Simulation summary

Compound & Symmetry & System & Theory & Remark & Surface energy γ [J/m²] \\
\hline
(101)-oriented ZrPdGa2 surface & Pnma, no. 62 & - & r²SCAN & - & 1.6 \\
Ca3Al2O6 & R-3m & (10-11) surface & r²SCAN & perhaps lowered by a distortion & 1.5 \\
(141)-oriented W2Mo3Si3 surface & Ibam, no. 72 & - & r²SCAN & - & 2.6 \\
CdAs2 & P21/c & (100) surface & r²SCAN+rVV10 & - & 0.5 \\
(102)-oriented Ca5Ge3 surface & I4/mcm, no. 140 & - & r²SCAN & - & 0.8 \\
(111)-oriented Zr5Sn5O14 surface & P1, no. 1 & - & r²SCAN+U+rVV10 & - & 0.8 \\
Hf3ZrO & R3 & (11-23) surface & r²SCAN & - & 2.1 \\
(201)-oriented Ca3MgTe4 surface & Cmmm, no. 65 & - & r²SCAN & - & 0.3 \\
Pd5GaAl2 & Cmmm & (221) surface & r²SCAN & - & 1.4 \\
(001)-oriented CoNi3Si4 surface & Pm, no. 6 & without spin polarization & GGA-PBEsol & - & 2.2 \\
(30-1)-oriented ordered Ta2.5Nb2.5Mo surface & C2/m, no. 12 & - & r²SCAN & - & 2.5 \\
W2Al3Ge & P1 & (010) surface & r²SCAN & - & 1.9 \\
(131)-oriented ZrTi2Ge surface & Cmcm, no. 63 & - & r²SCAN & - & 1.9 \\
(111)-oriented BaLaGa3O7 surface & Cmm2, no. 35 & - & r²SCAN & - & 1.1 \\
Bi2MgTiO6 (bismuth magnesium titanate) & R3, no. 146 & (01-15)-oriented surface & r²SCAN+rVV10 & - & 1.2 \\
(22-1)-oriented Sr3Ta2O8 surface & C2/c, no. 15 & - & r²SCAN & - & 0.7 \\